Calculated properties

crystal	symmetry	system	expt.	method	remark	v$_{t}$ (polycrystal) [km s⁻¹]	elastic Debye temperature θ$_{D}$ [K]
Sr$_{2}$PdLiAs$_{2}$	Pmma, No. 51	-	-	MACE-MPA-0 (machine-learned potential)	-	2.310	266.7
Ni3GeSe4	Pc	-	-	MACE-MPA-0 (machine-learned potential)	-	1.541	192.2
Hg2InAlCl4	Cm	-	-	DFT (r2SCAN)	-	0.747	79.34
ordered PbS$_{0.25}$Se$_{0.25}$Te$_{0.5}$	Fmmm, No. 69	-	-	GFN1-xTB (tight binding)	-	2.289	252.9
WMoRuCo$_{5}$	P1, No. 1	-	-	PET-OMat-S (machine-learned potential)	-	3.301	477.9
MnBi$_{2}$O$_{6}$	P$\bar{3}$1m, No. 162	-	-	DFT-PBEsol	not the ground state	2.618	377.8
CsHgCl$_{3}$	Pm$\bar{3}$m, No. 221	in the CsPbCl$_{3}$ lattice	-	MACE-MPA-0 (machine-learned potential)	-	0.970	96.26
Mg$_{5}$FeNi$_{2}$O$_{8}$	P4/mmm, No. 123	-	-	DFT (r2SCAN)	not the ground state	4.768	748.1
Mn3Pt12Cu	P4/mmm	-	-	DFT-PBEsol	-	2.325	318.7
Rb$_{2}$SnSb$_{2}$	Ibam, No. 72	-	-	DFT-PBEsol	-	1.096	105.3
ordered Sr$_{5}$N$_{2}$Se$_{0.5}$S$_{1.5}$	P1, No. 1	-	-	DFT (r2SCAN)	-	2.515	283.6
LaMn$_{2}$SiGeC	P4mm, No. 99	-	-	DFT (r2SCAN)	-	3.395	444.8
YAgAl	Pnma, No. 62	-	-	DFT-PBEsol	-	2.706	326.4
Ca$_{3}$ZnO	Pm$\bar{3}$m, No. 221	-	-	DFT (r2SCAN)	doubtful	3.404	399.3
B$_{3}$NP$_{2}$	P3m1, No. 156	-	-	DFT (r2SCAN)	-	7.090	1089
Fe9Al2Ga	C2/m	C2/m order	-	MACE-MPA-0 (machine-learned potential)	-	3.068	445.3
GdPt3Ge	P4mm	-	-	hybrid DFT (HSE06)	-	2.007	251.7
VCrPt$_{6}$	P4/mmm, No. 123	-	-	DFT-PBEsol	-	2.575	351.8
Fe$_{9}$Co$_{2}$Mn	P4/mmm, No. 123	-	-	DFT (r2SCAN)	-	3.312	483.2
Zn2SbNi3O8	R-3m	-	-	DFT (r2SCAN)	not the ground state	3.343	507.1
Pd$_{3}$FePt$_{4}$	P4/mmm, No. 123	in the Mn$_{3}$FePt$_{4}$ lattice	-	DFT-PBEsol	-	2.062	286.6
SrLaZn2Si2	C2/c	-	-	PET-OMat-S (machine-learned potential)	-	3.090	355.7
CrB-type YGe	Cmcm, No. 63	-	-	DFT-PBEsol	-	3.112	365.9
TiS$_{2}$ (titanium disulfide)	Pa$\bar{3}$, No. 205	-	TiS2 (P-3m1): Debye temperature 234 K (calorimetric, from T^3 term below 7 K, low-temperature heat capacity)	rev-vdW-DF2	-	3.335	427.0
Sc$_{3}$As$_{2}$Se	C2/m, No. 12	C2/m ordering	-	MACE-MPA-0 (machine-learned potential)	-	3.399	407.8
MgTaCo$_{6}$	P4/mmm, No. 123	-	-	DFT-PBEsol	-	2.775	408.1
CoPt$_{5}$Cu$_{4}$	P4/mmm, No. 123	-	-	DFT (r2SCAN)	-	2.166	304.6
Mg2ZnHg3O6	C2/m	-	-	DFT (r2SCAN)	-	1.771	251.1
Ba$_{6}$Au$_{3}$Sb$_{2}$As	C2/c, No. 15	-	-	PET-OMat-S (machine-learned potential)	-	1.474	149.8
SiN (silicon mononitride)	Pnnm, No. 58	8 GPa	-	DFT-PBEsol	-	5.266	761.9
Sr$_{2}$NiO$_{3}$Br	P4/nmm, No. 129	-	-	DFT (r2SCAN)	-	2.394	308.3
ordered Nb$_{2}$MoSi$_{1.5}$Ge$_{0.5}$	Imma, No. 74	-	-	PET-OMat-S (machine-learned potential)	-	3.721	491.5